PBE run on CHf2N2Ti (space group No. 44) finished: electronic DOS in a window of about ±0.2 eV centered on the Fermi energy = 0.323 states/eV per atom, Drude ħω_p (rms average over x, y and z) = 6.085 eV, ρ × λ (directional average) = 9.693 10⁻¹⁶ Ω m²
HSE06@PBE run on AlInO3 (space group No. 12) finished: computed min. direct gap = 4.402 eV